DFT results

Rb2CuF5 in P4/mmm was studied in DFT-r2SCAN, where its volume per atom equals 18 Å^3/atom.
Within DFT-r2SCAN, Zr3Ge in I-4 is found to have a G-modulus of 58 GPa and an elastic modulus (E) of 148 GPa.
AgGa5Te8 in P-42m was studied in r2SCAN+rVV10, where its volume per atom equals 31 Å^3/atom.
Within DFT-r2SCAN, Sr24CrHf3O32 in P4/mmm (remark: the magnetic order is undecided) is found to have a total magnetic moment per atom of 0.0 Bohr magnetons per atom.
the CdSnF6 (01-12) surface in R-3 was studied in r2SCAN+rVV10, where its electron affinity at the semilocal level equals 5.73 eV and its semilocal ionization energy equals 10.55 eV.
The (11-20) surface of LaPd2Ga3 in P6/mmm was studied in DFT-PBEsol, where its workfunction equals 4.0 eV.
YCoSn in Pnma (nonmagnetic calculation) was studied in r2SCAN+rVV10, where its volume per atom equals 20 Å^3/atom.
ferroferric oxide (Fe3O4) in Imma was studied in r2SCAN+U, where its formation energy of a surface O vacancy equals 3.31 eV.
Within DFT-HSE06, Cs2ZnF4 in I4/mmm is found to have a theoretical band gap of 7.1 eV.
iron dititanate (FeTi2O5) in C2/c was studied in r2SCAN+U, where its theoretical band gap equals 1.5 eV.
Within DFT-r2SCAN, the Hf3NiGe3 (20-1) surface in C2/m (remark: on (20−1), next to Hf and Ni) is found to have a r2SCAN final-state (FS) energy of H2 split into neighbouring adsorbates of -1.06 eV.
RbHgI3 in P21/c was studied in G₀W₀@r2SCAN (with r2SCAN's spin-orbit coupling added), where its theoretical minimum direct band gap (G0W0+SOC) equals 3.66 eV and its theoretical ΔEg (direct minus fundamental, SOC-corrected G0W0) equals 0.00 eV.
Fe3CoNi6 in P21/m was studied in DFT-r2SCAN, where its ΔEf equals -0.1 eV/atom.
Within DFT-HSE06, tetragonal chalcocite (cuprous sulfide) is found to have a ΔEf of -0.3 eV/atom. In experiments on Cu2S (chalcocite, P21/c), the formation enthalpy is -79.5 kJ/mol, or -0.275 eV/atom (298.15 K).
A neutral Te vacancy (V_Te) in Na4Ge2Te5 in P-1 (under tellurium-rich conditions) was studied in r2SCAN+rVV10, where its formation energy E_f equals 1.2 eV.
Within r2SCAN+U, V25O32 in P1 is found to have a maximum local magnetic moment of 2.12 Bohr magnetons, a magnetic polarization J of 0.00 T and an energy by which FM order is favored over the best competing order of -125 meV per magnetic atom.
Within DFT-r2SCAN, In4SiS4 in Pa-3 is found to have a bulk modulus K of 34 GPa.
Within r2SCAN+rVV10, the Ag4Sn3Se8 (111) surface in P4132 is found to have a surface energy per unit area of 0.6 J/m².
The (10-10) surface of WC-type NbN in P-6m2 was studied in DFT-r2SCAN, where its surface energy per unit area equals 2.9 J/m².
tetragonal strontium stannate was studied in r2SCAN+rVV10, where its ΔEf equals -2.6 eV/atom.
LaMnN2 in Pmmn was studied in DFT-r2SCAN, where its total magnetic moment per atom equals 0.0 Bohr magnetons per atom.
ScMnGe2 in Pbam was studied in DFT-r2SCAN, where its total magnetic moment per atom equals 0.0 Bohr magnetons per atom.
MnBe16Sn7Ge8As32 in P-4 was studied in DFT-r2SCAN, where its ΔEf equals -0.2 eV/atom.
Nb2CAs MAX phase was studied in DFT-r2SCAN, where its volume per atom equals 14 Å^3/atom.
Ti5Fe3 in Im-3m was studied in DFT-r2SCAN, where its mean energy for a set of vacant lattice sites equals 1.29 eV.
Within r2SCAN+U, magnesium chromite (MgCr2O4) in Fd-3m is found to have a G-modulus of 77 GPa and an elastic modulus (E) of 202 GPa.
KZnP in P63/mmc was studied in DD-r2SCANH with spin-orbit coupling, where its energy by which the lowest direct gap exceeds the band gap with the DD-r2SCANH functional equals 0.00 eV.
triplite-type Co2(PO4)F in C2/c was studied in r2SCAN+U, where its crystal density equals 4.32 g cm⁻³ and its energy relative to competing phases equals -17 meV/atom.
Co16Si15As in Fm-3m was studied in DFT-r2SCAN, where its total magnetic moment per atom equals 0.5 Bohr magnetons per atom.
The (01-1) surface of BiCuS in P1 was studied in DFT-r2SCAN, where its surface energy per unit area equals 0.3 J/m².
Within r2SCAN+D4, the AuGeTe (100) surface in Pbcn is found to have an ionization potential (IP) of 5.2 eV.
LaAuO3 in C2/m was studied in DFT-r2SCAN, where its theoretical minimum direct energy gap equals 2.27 eV.